HSE06+D3(BJ) gives Bi6S11I in Cm (far pair) (remark: doubtful: it includes the strain energy of another functional's geometry) a defect–defect interaction energy (negative if attractive) of -0.557 eV.
HSE06 hybrid DFT gives In6Ga6PN9As2 in P3m1 (far pair) (remark: doubtful: it includes the strain energy of another functional's geometry) a defect–defect interaction energy (negative if attractive) of 0.385 eV.
DFT (PBEsol) predicts that Sc$_{4}$Cu$_{4}$PO$_{7}$ in Cm (close pair) (remark: doubtful: the cells may differ in a second way, such as a distortion that only some of them made, so their differences needn't come from the stated change) has a defect–defect interaction energy (negative if attractive) of -2.561 eV.
PET-OMAD-S (machine-learned potential) predicts that Ca$_{3}$Ti$_{5}$SbO$_{12}$ in Cm (close pair) has a defect–defect interaction energy (negative if attractive) of -0.903 eV.
PBE0 gives Y$_{7}$AuO$_{12}$ in C2/c (far pair) (remark: doubtful: it includes the strain energy of another functional's geometry) a defect–defect interaction energy (negative if attractive) of 0.006 eV.
r2SCAN+rVV10 gives Ba$_{6}$Ni$_{2}$SiO$_{7}$ in P1 (close pair) (remark: doubtful: it includes the strain energy of another functional's geometry) a defect–defect interaction energy (negative if attractive) of -1.781 eV.
MACE-MPA-0+D3(BJ) (machine-learned potential) predicts that Bi$_{3}$Sb$_{9}$Se$_{10}$Cl$_{2}$Te$_{6}$ in P1 (close pair) has a defect–defect interaction energy (negative if attractive) of -0.199 eV.
HSE03 predicts that Hf$_{9}$In$_{2}$Ga$_{25}$ in Imm2 (middle pair) (remark: doubtful: it includes the strain energy of another functional's geometry) has a defect–defect interaction energy (negative if attractive) of -0.055 eV.
r2SCAN meta-GGA predicts that TlPb$_{5}$Sn$_{2}$S$_{4}$Se$_{4}$ in P1 (middle pair) has a defect–defect interaction energy (negative if attractive) of -0.167 eV.
PET-OMat-S (machine-learned potential) predicts that Rb$_{4}$Ag$_{2}$As$_{2}$SeS$_{7}$ in P1 (middle pair) has a defect–defect interaction energy (negative if attractive) of -0.020 eV.
PET-MAD-S 1.6 (machine-learned potential) predicts that Sr2Ga6Al7Si in P1 (middle pair) has a defect–defect interaction energy (negative if attractive) of -0.127 eV.
SevenNet-0 (machine-learned potential) gives Zn$_{8}$CdSe$_{9}$ in Cm (close pair) a defect–defect interaction energy (negative if attractive) of 0.044 eV.